First-principles data

DFT-LDA run on α-MoGe2, (001) surface plane, 8.5 Å film (remark: doubtful: it includes the strain energy of another functional's geometry) finished: surface energy σ = 2.59 J m-2
MACE-MPA-0 (machine-learned potential) run on W2MoSi6 [Fmmm, #69], (010) surface plane, 11.8 Å film finished: surface energy σ = 2.24 J m-2
SevenNet-l3i5 (machine-learned potential) run on ordered Ba0.5Sr0.5O [P4/mmm, #123], (110) surface plane, 13.6 Å film finished: surface energy σ = 0.32 J m-2
GGA-PBE run on VNbS4 [Cmmm, #65], (100) surface plane, 12.3 Å film (remark: doubtful: it includes the strain energy of another functional's geometry) finished: surface energy σ = 0.40 J m-2
EAM (force field) run on CoCu2 [I4/mmm, #139], (001) surface plane, 5.5 Å film finished: surface energy σ = 1.47 J m-2
GGA-PBEsol run on Pt2Si [Pnma, #62], (010) surface plane, 5.5 Å film finished: surface energy σ = 1.82 J m-2
GGA-PBEsol run on TiSi [Fm-3m, #225], (110) surface plane, 5.4 Å film (remark: doubtful: it includes the strain energy of another functional's geometry) finished: surface energy σ = 2.18 J m-2
rVV10 run on RuIr [P-6m2, #187], (11-20) surface plane, 8.2 Å film (remark: doubtful: it includes the strain energy of another functional's geometry) finished: surface energy σ = 3.43 J m-2